DFT results

| formula | space group | method | result |
|---|---|---|---|
| Nb$_6$MnGa$_2$ | P$\bar{6}$2m, no. 189 | r2SCAN meta-GGA | quadrupole coupling size (Ga) 26.5 MHz; highest NQR line (Ga) 13.3 MHz |
| CaYPdCu | Amm2, no. 38 | r2SCAN meta-GGA | quadrupole coupling size (Cu) 16.9 MHz; highest NQR line (Cu) 8.90 MHz |
| HfCoBC | P4/nmm, no. 129 | r2SCAN meta-GGA | quadrupole coupling size (Co) 41.8 MHz; highest NQR line (Co) 8.95 MHz; field gradient Vzz (B) -0.91 ×10²¹ V/m²; field gradient's asymmetry (B) 0.00; quadrupole coupling size (B) 0.890 MHz; highest NQR line (B) 0.445 MHz |
| MgPdAg$_2$ | P4/mmm, no. 123 | r2SCAN meta-GGA | quadrupole coupling size (Pd) 77.7 MHz; highest NQR line (Pd) 23.3 MHz; field gradient Vzz (Ag) 5.86 ×10²¹ V/m²; field gradient's asymmetry (Ag) 0.97 |
| NiPd$_5$Ga$_2$ | Pbam, no. 55 | r2SCAN meta-GGA | quadrupole coupling size (Ga) 9.29 MHz; highest NQR line (Ga) 4.65 MHz |
| Ba2NiPt6P | R-3m | r2SCAN meta-GGA | quadrupole coupling size (Ni) 1.25 MHz; highest NQR line (Ni) 0.627 MHz; field gradient Vzz (P) 2.36 ×10²¹ V/m²; field gradient's asymmetry (P) 0.00 |
| LaTaNbGe$_2$ | I$\bar{4}$m2, no. 119 | r2SCAN meta-GGA | quadrupole coupling size (Ta) 747 MHz; highest NQR line (Ta) 160 MHz; field gradient Vzz (Nb) 3.56 ×10²¹ V/m²; field gradient's asymmetry (Nb) 0.00; quadrupole coupling size (Nb) 27.6 MHz; highest NQR line (Nb) 4.59 MHz |
| Ca$_2$Ni$_4$RuGe$_3$ | P$\bar{4}$m2, no. 115 | r2SCAN meta-GGA | quadrupole coupling size (Ru) 23.4 MHz; highest NQR line (Ru) 7.02 MHz |
| LaAlSi | P-6m2 | r2SCAN meta-GGA | quadrupole coupling size (Al) 1.20 MHz; highest NQR line (Al) 0.360 MHz; field gradient Vzz (Si) -0.88 ×10²¹ V/m²; field gradient's asymmetry (Si) 0.00 |
| Ti$_2$NbFe | P4/mmm, no. 123 | r2SCAN meta-GGA | quadrupole coupling size (Nb) 9.85 MHz; highest NQR line (Nb) 1.64 MHz; field gradient Vzz (Fe) -0.16 ×10²¹ V/m²; field gradient's asymmetry (Fe) 0.00 |
| La$_2$IrInC | P4/mmm, no. 123 | r2SCAN meta-GGA | quadrupole coupling size (In) 61.6 MHz; highest NQR line (In) 10.3 MHz; field gradient Vzz (C) -4.23 ×10²¹ V/m²; field gradient's asymmetry (C) 0.00 |
| rhombohedral Ga4Pd2RhSr | R-3m, #166 | r2SCAN meta-GGA | quadrupole coupling size (Pd) 14.8 MHz; highest NQR line (Pd) 4.44 MHz |
| BaCuZn$_2$F$_8$ | P$\bar{1}$, no. 2 | r2SCAN+U | quadrupole coupling size (Cu) 120 MHz; highest NQR line (Cu) 69.0 MHz; field gradient Vzz (Zn) 6.81 ×10²¹ V/m²; field gradient's asymmetry (Zn) 0.31; quadrupole coupling size (Zn) 20.1 MHz; highest NQR line (Zn) 5.91 MHz |
| CaCu$_2$AgAl$_2$ | Cmmm, no. 65 | r2SCAN meta-GGA | quadrupole coupling size (Cu) 11.8 MHz; highest NQR line (Cu) 6.36 MHz; field gradient Vzz (Ag) 10.1 ×10²¹ V/m²; field gradient's asymmetry (Ag) 0.61; field gradient Vzz (Al) -2.14 ×10²¹ V/m²; field gradient's asymmetry (Al) 0.70 |
| Cs$_6$SI$_2$Br$_2$ | C2/m, no. 12 | r2SCAN+rVV10 | quadrupole coupling size (I) 16.7 MHz; highest NQR line (I) 4.52 MHz; field gradient Vzz (Br) 0.56 ×10²¹ V/m²; field gradient's asymmetry (Br) 0.18; quadrupole coupling size (Br) 4.18 MHz; highest NQR line (Br) 2.10 MHz |
| Li$_3$InN$_2$ | Ia$\bar{3}$, no. 206 | r2SCAN meta-GGA | quadrupole coupling size (In) 31.5 MHz; highest NQR line (In) 5.25 MHz |
| CaTiIr2 | P4/mmm | r2SCAN meta-GGA | quadrupole coupling size (Ti) 7.36 MHz; highest NQR line (Ti) 1.58 MHz |
| Sr$_2$Rh$_4$InGe$_3$ | P$\bar{4}$m2, no. 115 | r2SCAN meta-GGA | quadrupole coupling size (In) 80.1 MHz; highest NQR line (In) 13.4 MHz |
| Ga2Al2Sn | P4/mbm | r2SCAN meta-GGA | quadrupole coupling size (Al) 1.97 MHz; highest NQR line (Al) 0.552 MHz; field gradient Vzz (Sn) -6.06 ×10²¹ V/m²; field gradient's asymmetry (Sn) 0.00 |
| Zr$_3$Pd$_2$Cu | P4/mmm, no. 123 | r2SCAN meta-GGA | quadrupole coupling size (Cu) 8.59 MHz; highest NQR line (Cu) 4.30 MHz |
| Mn$_3$Cr$_4$CmO$_{12}$ | Im$\bar{3}$, no. 204 | r2SCAN+U | quadrupole coupling size (Cr) 3.03 MHz; highest NQR line (Cr) 1.52 MHz; field gradient Vzz (Cm) 0.00 ×10²¹ V/m²; field gradient Vzz (O) -5.72 ×10²¹ V/m²; field gradient's asymmetry (O) 0.02; quadrupole coupling size (O) 3.54 MHz |
| RbGdTeS | R3m | r2SCAN+rVV10 | quadrupole coupling size (S) 1.16 MHz; highest NQR line (S) 0.578 MHz |
| Y3RhIn2Al3 | P-62m | r2SCAN meta-GGA | quadrupole coupling size (In) 249 MHz; highest NQR line (In) 41.6 MHz; field gradient Vzz (Al) -2.08 ×10²¹ V/m²; field gradient's asymmetry (Al) 0.04; quadrupole coupling size (Al) 7.39 MHz; highest NQR line (Al) 2.22 MHz |
| MgRu2As2 | I4/mmm | r2SCAN meta-GGA | quadrupole coupling size (Ru) 8.45 MHz; highest NQR line (Ru) 2.54 MHz; field gradient Vzz (As) 5.20 ×10²¹ V/m²; field gradient's asymmetry (As) 0.00; quadrupole coupling size (As) 39.1 MHz; highest NQR line (As) 19.6 MHz |
| MgMnP2O7 | P-1 | r2SCAN+U | quadrupole coupling size (Mn) 66.1 MHz; highest NQR line (Mn) 18.5 MHz |
| Hf$_2$TaCo$_2$ | Immm, no. 71 | r2SCAN meta-GGA | quadrupole coupling size (Ta) 2382 MHz; highest NQR line (Ta) 509 MHz; field gradient Vzz (Co) 0.75 ×10²¹ V/m²; field gradient's asymmetry (Co) 0.20; quadrupole coupling size (Co) 7.65 MHz; highest NQR line (Co) 1.63 MHz |
| NiIrCu | Cmcm, no. 63 | r2SCAN meta-GGA | quadrupole coupling size (Cu) 5.65 MHz; highest NQR line (Cu) 2.85 MHz |
| MgCoMn$_3$O$_8$ | C2/m, no. 12 | r2SCAN+U | quadrupole coupling size (Co) 26.8 MHz; highest NQR line (Co) 5.68 MHz |
| KCo(SO4)2 | P-1 | r2SCAN+U | quadrupole coupling size (Co) 184 MHz; highest NQR line (Co) 39.3 MHz; field gradient Vzz (S) -3.10 ×10²¹ V/m²; field gradient's asymmetry (S) 0.55; quadrupole coupling size (S) 5.21 MHz; highest NQR line (S) 2.73 MHz |
| La$_3$ONSe$_2$ | C2/m, no. 12 | r2SCAN meta-GGA | quadrupole coupling size (N) 0.639 MHz; highest NQR line (N) 0.499 MHz |
| C$_6$H$_{20}$Br$_2$N$_2$O$_2$ | P$\bar{1}$, no. 2 | r2SCAN+rVV10 | quadrupole coupling size (N) 1.56 MHz; highest NQR line (N) 1.21 MHz; field gradient Vzz (Br) -4.11 ×10²¹ V/m²; field gradient's asymmetry (Br) 0.52; quadrupole coupling size (Br) 30.7 MHz; highest NQR line (Br) 16.0 MHz |
| Cs$_2$KPuO$_5$ | Immm, no. 71 | r2SCAN+U | quadrupole coupling size (K) 4.25 MHz; highest NQR line (K) 2.13 MHz |